First-principles data

NbPtAl$_2$ (P4/mmm, tetragonal) by SevenNet-l3i5 (machine-learned potential) → volume 15.7 Å³ per atom
MgCu$_2$S$_2$ (P-3m1, trigonal) by DD-RSH-CAM → calculated smallest direct gap 2.648 eV